DFT results

At the r2SCAN with semicore states level, an O atom (bonded to 2 Ga and 1 Zn at 1.85 to 1.90 Å) in amorphous phase of In-Ga-Zn-O with 1:1:2 cation stoichiometry (non-defective cell, melt-quench realization 7) (remark: such values missed their lab check; a learned potential made the glass) shows a nuclear quadrupole coupling constant C_Q of ¹⁷O of 5.38 MHz.
According to r2SCAN+rVV10 on r2SCAN geometries, an added Sn atom in a-La2O3 (charge state +1, E_F at midgap, averaged over the lowest-energy site of each cell) (remark: not checked against measurements; a learned potential made the glass; charge or spin leaves the guest in some cells; the glass settled further in some cells) has a dissolution energy relative to bulk Sn of 0.22 eV and a solution energy relative to a free Sn atom of -3.17 eV.
At the LAK on r2SCAN geometries level, an In atom (neighbours O at 2.10, 2.15, 2.16, 2.19, 2.36 and 2.36 Å; nearest metal In at 3.12 Å; 4.72 Å from the defect) at an O vacancy with one H 3.2 Å away (charge 0; as H on metal; the missing O was bonded to 4 In; the metals nearest to the vacant site are In at 1.9 Å, In at 2.0 Å, In at 2.4 Å, In at 3.8 Å and In at 3.8 Å) in a-InGaO (In:Ga = 3:1) (remark: not checked against measurements; a learned potential made the glass; it may ionize in a larger cell; the isotropic part lacks core polarization; this form is never the stable one in HSE06) shows an isotropic ¹¹⁵In HFCC of 129 MHz, a principal hyperfine parameter A_ii of ¹¹⁵In (smallest in magnitude) of 127 MHz, a principal ¹¹⁵In hyperfine coupling constant of intermediate magnitude of 127 MHz and a principal ¹¹⁵In hyperfine coupling constant of greatest magnitude of 134 MHz.
According to DFT-HSE06, the Sn–N complex (SnHf–NO) in monoclinic HfO2 in No. 14 (ground-state structure at each charge state q) (remark: the supercell may bias an open shell's anisotropy; its two charges lie on unlike sites or axes; a charge isn't stable at this strain; not checked against measurements) has a (+2/+1) charge transition level above the VBM at +2% biaxial strain in the (001) plane of 1.744 eV.
According to LAK on r2SCAN geometries, an O atom (bonded to 2 Ga and 1 Zn; 3.71 Å from the defect) at interstitial H (charge +1; as a hydroxyl; nearest metals Zn at 2.2 Å, Ga at 2.3 Å, Zn at 2.4 Å, Zn at 2.6 Å and Ga at 2.6 Å) in amorphous Ga-Zn oxide (Ga:Zn = 1:1) (remark: such values missed their lab check; a learned potential made the glass) has a nuclear quadrupole coupling constant C_Q of ¹⁷O of 4.11 MHz.
At the PBEsol on rescaled r2SCAN geometries level, a suspended (010)-oriented film, 0.62 nm in thickness, of TiSi2 in No. 70 (9-atomic-layer slab, a shortest and c longest, Si termination on both sides, each cut 0.72 Å above the next Ti plane, ordered O overlayer adsorbed on the top side at a coverage of 4.9 atoms nm⁻², T = 300 K, I ∥ [100]) (remark: not checked against measurements; very sensitive to the Fermi level) shows a Sharvin conductance per unit width of 1.63 G₀/nm, an area-normalized ballistic conductance of 0.205 ×10¹⁵ S/m², a specific ballistic conductance (G/A) divided by its bulk value of 0.305, a σ/σ_bulk in the constant relaxation time approximation with τ = τ_bulk of 0.116 and a ballistic conductance ratio G/G_clean (same crystallographic direction) of 0.407.
At the DFT-HSE06 level, Os on Zn's site in wurtzite ZnO in P63mc (charge +1, spin 3/2, about Cs symmetry) (remark: the ground state is unsure) shows a total oxygen spin population of 0.68 electrons, a total osmium spin population of 2.21 electrons and a total zinc spin population of 0.11 electrons.
At the RPBE//r2SCAN+rVV10 level, the removal of one surface atom as GeCl2(g) on Ge(111):Cl (one Cl atop each top-layer Ge atom) at an added Cl coverage of 6.4 per nm² (1.25 nm² surface cell) (remark: not checked against measurements; a rebuilt layer, which a real surface needn't reach; an upper bound) shows a removal energy at the easiest site found, with any ligands taken from the surface of 0.11 eV.
According to r2SCAN on HSE06 geometries, the Zr–C complex (ZrSi–CO) in α-quartz SiO2 (charge +1, spin 1/2, about C1 symmetry, nucleus: O with 1 C at 1.35 Å and 1 Si at 1.65 Å, 1.35 Å from the atom with the most spin) (remark: a lower, rearranged state exists; in a test radical the isotropic part was over 25% off the all-electron value) has an isotropic part of the ¹⁷O hyperfine tensor of -27.8 MHz and an anisotropic part b of the ¹⁷O hyperfine interaction (A∥ = a_iso + 2b) of -22.5 MHz.
According to HSE06-D3(BJ)//r2SCAN+rVV10, the reaction Ga(OCH3)2* + F* + Si(CH3)3(OCH3)(g) → Ga(OCH3)3* + SiF(CH3)3(g) at a top Ga atom (originally bonded to 3 N and 3 F) on GaN(0001), with three F for every four top Ga atoms (1.40 nm² cell) (remark: not checked against measurements; a state may be metastable; the polar slab has an unscreened field) has a ΔE_uptake of the ligand of -0.61 eV.
According to r2SCAN+rVV10, O/CoSi2(111) (Si-Co-Si trilayer termination) at 12.8 O nm⁻², from the clean surface (1.10 nm² surface cell) (remark: a rebuilt layer, which a real surface needn't reach) has a mean QTAIM (Bader) atomic charge in the starting surface, surface Si subsequently bonded to 2 added O of 0.41 e, a q_Si from Bader analysis, averaged over surface Si with 2 bonded added O, after modification of 1.96 e, a mean Si–Co back-bond length before modification, for back bonds that stay intact, surface Si bonded to 2 of the added O of 2.265 Å and a ⟨d(Si–Co)⟩ of the intact back bonds after modification for surface Si bonded to 2 of the added O atoms of 2.196 Å.
At the DFT-r2SCAN level, oxygen at the Σ9 (221)[1-10] symmetric tilt grain boundary in bcc tungsten (most favorable segregation site, 1 solute per 0.90 nm²) shows a shortest O-W distance from the solute of 2.04 Å, a q_Bader of the O solute of -1.28 e and a Voronoi cell volume of the O solute of 11.4 Å³.
At the DFT-HSE06 level, the F–F complex (F_i–F_O) in ZnGaInO4 in No. 10 (ordered-cation cell, O site, neighbours 2 Ga + 2 Zn, d_avg = 1.99 Å, M = 2 μB (q = +2), M = 1 μB (q = +1), metastable at q = +1) (remark: such values missed their lab check) shows an effective phonon energy at charge +2, +2/+1 configuration coordinate of 27 meV, a relaxation energy in charge state +1, from the equilibrium geometry of charge state +2 of 1.22 eV, a Huang–Rhys factor S for relaxation in charge state +1 from the geometry of charge state +2 of 38, an effective phonon energy at charge +1, +2/+1 configuration coordinate of 28 meV and an emission bandwidth at 0 K for electron capture by a center of charge +2 of 0.49 eV.
At the LAK on r2SCAN geometries level, a Zn atom (neighbours O at 1.86, 1.94, 2.19 and 2.26 Å; nearest metal Zn at 2.84 Å; 2.59 Å from the defect) at interstitial H (charge +1; as a hydroxyl; nearest metals Zn at 2.5 Å, Ga at 2.5 Å, Zn at 2.5 Å, Zn at 2.6 Å and Zn at 2.7 Å) in amorphous Ga-Zn oxide (Ga:Zn = 1:5) (remark: such values missed their lab check; a learned potential made the glass) shows a zinc-67 quadrupolar coupling C_Q of -39.1 MHz and a quadrupole asymmetry parameter η of 0.86.
At the r2SCAN-D4/SMD//B3LYP-D4 level, the hydrolysis of the Si-Si bond in Si(OH)3-SiH2F (a cluster model of silicon) in aqueous solution (associative mechanism, in pure water, 3 extra water molecules treated explicitly) (remark: this method missed its lab check) shows a ΔG(separated reactants → product complex) at 25 °C of -105.3 kJ/mol.
At the DFT-r2SCAN level, F on O's site next to Si on Y's site in cubic Y2O3 in Ia-3 (charge -2, C1 symmetry) (remark: the structure may be metastable in r2SCAN) shows an average Si–O bond length over 2 bonds to the defect Si of 1.774 Å, an average F–Y bond length over 2 bonds to the defect F of 2.202 Å and a total spin magnetic moment of 0 Bohr magnetons.